Calculated properties

Zn4S3Se (P3m1) by GGA-PBEsol => volume per atom 20.0 Å³/atom
ZrSnSe4 (P-4m2) by AM05 => density of states within about 0.2 eV of the Fermi energy 0.200 states/eV per atom